First-principles data

AuSbS2 (P-1) by HSE06 (remark: doubtful: it includes the strain energy of another functional's geometry) → energy of formation -0.1 eV per atom